Computed values

## SnPd14Mg in P4/mmm
r2SCAN results
ħω_p: 4.27 eV
rms Fermi velocity ⟨v_F²⟩^(1/2): 3.22 ×10⁵ m/s
electrical resistivity times electron MFP: 10.2 ×10⁻¹⁶ Ω m²
smallest intraband plasma frequency: 3.83 eV
largest intraband plasma frequency: 4.48 eV
product of resistivity and electron mean free path along the most favourable axis: 9.46 ×10⁻¹⁶ Ω m²

## ZnAg3Ca2 in Cm
r2SCAN results
ħω_p: 5.13 eV
rms Fermi velocity ⟨v_F²⟩^(1/2): 7.30 ×10⁵ m/s
electrical resistivity times electron MFP: 14.1 ×10⁻¹⁶ Ω m²
smallest intraband plasma frequency: 4.39 eV
largest intraband plasma frequency: 5.78 eV
product of resistivity and electron mean free path along the most favourable axis: 11.4 ×10⁻¹⁶ Ω m²

## Ir2FeAl in Fm-3m
r2SCAN results
ħω_p: 4.46 eV
rms Fermi velocity ⟨v_F²⟩^(1/2): 4.59 ×10⁵ m/s
electrical resistivity times electron MFP: 17.3 ×10⁻¹⁶ Ω m²
charge-current spin polarization P_j: 73 %

## GaPt9Nb2 in P4/mmm
r2SCAN results
ħω_p: 2.44 eV
rms Fermi velocity ⟨v_F²⟩^(1/2): 2.28 ×10⁵ m/s
electrical resistivity times electron MFP: 21.1 ×10⁻¹⁶ Ω m²
smallest intraband plasma frequency: 1.77 eV
largest intraband plasma frequency: 2.71 eV
product of resistivity and electron mean free path along the most favourable axis: 16.7 ×10⁻¹⁶ Ω m²

## Ga2Cr3TaC2 in P3m1
r2SCAN results
ħω_p: 2.63 eV
rms Fermi velocity ⟨v_F²⟩^(1/2): 3.75 ×10⁵ m/s
electrical resistivity times electron MFP: 29.0 ×10⁻¹⁶ Ω m²
smallest intraband plasma frequency: 1.00 eV
largest intraband plasma frequency: 3.14 eV
product of resistivity and electron mean free path along the most favourable axis: 20.3 ×10⁻¹⁶ Ω m²

## PtRuMnHf in F-43m
r2SCAN results
ħω_p: 2.93 eV
rms Fermi velocity ⟨v_F²⟩^(1/2): 4.74 ×10⁵ m/s
electrical resistivity times electron MFP: 30.7 ×10⁻¹⁶ Ω m²
charge-current spin polarization P_j: 43 %

## IrNi4W in F-43m
r2SCAN results
ħω_p: 3.38 eV
rms Fermi velocity ⟨v_F²⟩^(1/2): 2.40 ×10⁵ m/s
electrical resistivity times electron MFP: 11.5 ×10⁻¹⁶ Ω m²
charge-current spin polarization P_j: 8 %

## Zn2MoTi3 in Cmmm
r2SCAN results
ħω_p: 2.55 eV
rms Fermi velocity ⟨v_F²⟩^(1/2): 1.98 ×10⁵ m/s
electrical resistivity times electron MFP: 15.9 ×10⁻¹⁶ Ω m²
smallest intraband plasma frequency: 2.18 eV
largest intraband plasma frequency: 2.80 eV
product of resistivity and electron mean free path along the most favourable axis: 13.1 ×10⁻¹⁶ Ω m²

## AgCuZr6 in I4/mmm
r2SCAN results
ħω_p: 3.20 eV
rms Fermi velocity ⟨v_F²⟩^(1/2): 3.75 ×10⁵ m/s
electrical resistivity times electron MFP: 20.0 ×10⁻¹⁶ Ω m²
smallest intraband plasma frequency: 2.71 eV
largest intraband plasma frequency: 3.42 eV
product of resistivity and electron mean free path along the most favourable axis: 17.1 ×10⁻¹⁶ Ω m²

## ZnAuBa2N in P2_1/m
r2SCAN+rVV10 results
ħω_p: 2.67 eV
rms Fermi velocity ⟨v_F²⟩^(1/2): 3.42 ×10⁵ m/s
electrical resistivity times electron MFP: 25.8 ×10⁻¹⁶ Ω m²
smallest intraband plasma frequency: 1.88 eV
largest intraband plasma frequency: 3.25 eV
product of resistivity and electron mean free path along the most favourable axis: 20.6 ×10⁻¹⁶ Ω m²

## IrCa2B in R3m
r2SCAN+rVV10 results
ħω_p: 4.05 eV
rms Fermi velocity ⟨v_F²⟩^(1/2): 4.91 ×10⁵ m/s
electrical resistivity times electron MFP: 16.2 ×10⁻¹⁶ Ω m²
smallest intraband plasma frequency: 2.47 eV
largest intraband plasma frequency: 4.64 eV
product of resistivity and electron mean free path along the most favourable axis: 12.7 ×10⁻¹⁶ Ω m²

## Al3Pd4La2Si in P-4m2
r2SCAN results
ħω_p: 4.04 eV
rms Fermi velocity ⟨v_F²⟩^(1/2): 4.31 ×10⁵ m/s
electrical resistivity times electron MFP: 14.0 ×10⁻¹⁶ Ω m²
smallest intraband plasma frequency: 2.85 eV
largest intraband plasma frequency: 4.52 eV
product of resistivity and electron mean free path along the most favourable axis: 11.0 ×10⁻¹⁶ Ω m²

## PdIrRe6 in P-6m2
r2SCAN results
ħω_p: 4.63 eV
rms Fermi velocity ⟨v_F²⟩^(1/2): 4.87 ×10⁵ m/s
electrical resistivity times electron MFP: 12.3 ×10⁻¹⁶ Ω m²
smallest intraband plasma frequency: 4.57 eV
largest intraband plasma frequency: 4.75 eV
product of resistivity and electron mean free path along the most favourable axis: 12.1 ×10⁻¹⁶ Ω m²

## MgLa14Sr in P4/mmm
r2SCAN results
ħω_p: 2.25 eV
rms Fermi velocity ⟨v_F²⟩^(1/2): 2.31 ×10⁵ m/s
electrical resistivity times electron MFP: 24.6 ×10⁻¹⁶ Ω m²
smallest intraband plasma frequency: 2.16 eV
largest intraband plasma frequency: 2.41 eV
product of resistivity and electron mean free path along the most favourable axis: 21.6 ×10⁻¹⁶ Ω m²

## Mg3Ca7 in C2/m
r2SCAN results
ħω_p: 3.26 eV
rms Fermi velocity ⟨v_F²⟩^(1/2): 3.58 ×10⁵ m/s
electrical resistivity times electron MFP: 18.4 ×10⁻¹⁶ Ω m²
smallest intraband plasma frequency: 2.89 eV
largest intraband plasma frequency: 3.48 eV
product of resistivity and electron mean free path along the most favourable axis: 16.7 ×10⁻¹⁶ Ω m²

## In2Rh2Mg7 in Immm
r2SCAN results
ħω_p: 4.90 eV
rms Fermi velocity ⟨v_F²⟩^(1/2): 7.31 ×10⁵ m/s
electrical resistivity times electron MFP: 15.8 ×10⁻¹⁶ Ω m²
smallest intraband plasma frequency: 4.31 eV
largest intraband plasma frequency: 5.89 eV
product of resistivity and electron mean free path along the most favourable axis: 11.9 ×10⁻¹⁶ Ω m²

## Sn2Al3RuLa3 in P-62m
r2SCAN results
ħω_p: 2.39 eV
rms Fermi velocity ⟨v_F²⟩^(1/2): 3.44 ×10⁵ m/s
electrical resistivity times electron MFP: 32.2 ×10⁻¹⁶ Ω m²
smallest intraband plasma frequency: 2.38 eV
largest intraband plasma frequency: 2.41 eV
product of resistivity and electron mean free path along the most favourable axis: 27.6 ×10⁻¹⁶ Ω m²

## ScTaC in Pmmn
r2SCAN results
ħω_p: 3.37 eV
rms Fermi velocity ⟨v_F²⟩^(1/2): 4.68 ×10⁵ m/s
electrical resistivity times electron MFP: 22.0 ×10⁻¹⁶ Ω m²
smallest intraband plasma frequency: 1.71 eV
largest intraband plasma frequency: 4.31 eV
product of resistivity and electron mean free path along the most favourable axis: 12.8 ×10⁻¹⁶ Ω m²

## AlZn6PdBa2 in R-3m
r2SCAN results
ħω_p: 2.86 eV
rms Fermi velocity ⟨v_F²⟩^(1/2): 3.87 ×10⁵ m/s
electrical resistivity times electron MFP: 24.7 ×10⁻¹⁶ Ω m²
smallest intraband plasma frequency: 2.84 eV
largest intraband plasma frequency: 2.91 eV
product of resistivity and electron mean free path along the most favourable axis: 23.8 ×10⁻¹⁶ Ω m²

## LaPtGeO in P4/nmm
r2SCAN results
ħω_p: 4.22 eV
rms Fermi velocity ⟨v_F²⟩^(1/2): 6.66 ×10⁵ m/s
electrical resistivity times electron MFP: 18.4 ×10⁻¹⁶ Ω m²
smallest intraband plasma frequency: 0.43 eV
largest intraband plasma frequency: 5.15 eV
product of resistivity and electron mean free path along the most favourable axis: 12.3 ×10⁻¹⁶ Ω m²

## Zn3Ir2Ca3 in Pnma
r2SCAN results
ħω_p: 2.52 eV
rms Fermi velocity ⟨v_F²⟩^(1/2): 3.49 ×10⁵ m/s
electrical resistivity times electron MFP: 29.3 ×10⁻¹⁶ Ω m²
smallest intraband plasma frequency: 2.03 eV
largest intraband plasma frequency: 2.75 eV
product of resistivity and electron mean free path along the most favourable axis: 25.3 ×10⁻¹⁶ Ω m²

## ZnSc3N in Imma
r2SCAN results
ħω_p: 0.82 eV
rms Fermi velocity ⟨v_F²⟩^(1/2): 2.11 ×10⁵ m/s
electrical resistivity times electron MFP: 164 ×10⁻¹⁶ Ω m²
smallest intraband plasma frequency: 0.65 eV
largest intraband plasma frequency: 0.97 eV
product of resistivity and electron mean free path along the most favourable axis: 128 ×10⁻¹⁶ Ω m²

## Y3Fe8Ni in R-3m
r2SCAN results
ħω_p: 3.13 eV
rms Fermi velocity ⟨v_F²⟩^(1/2): 3.31 ×10⁵ m/s
electrical resistivity times electron MFP: 18.7 ×10⁻¹⁶ Ω m²
smallest intraband plasma frequency: 2.70 eV
largest intraband plasma frequency: 3.33 eV
product of resistivity and electron mean free path along the most favourable axis: 16.6 ×10⁻¹⁶ Ω m²

## Sr2Ni3P3 in Immm
r2SCAN results
ħω_p: 3.07 eV
rms Fermi velocity ⟨v_F²⟩^(1/2): 3.80 ×10⁵ m/s
electrical resistivity times electron MFP: 21.5 ×10⁻¹⁶ Ω m²
smallest intraband plasma frequency: 1.96 eV
largest intraband plasma frequency: 3.70 eV
product of resistivity and electron mean free path along the most favourable axis: 14.5 ×10⁻¹⁶ Ω m²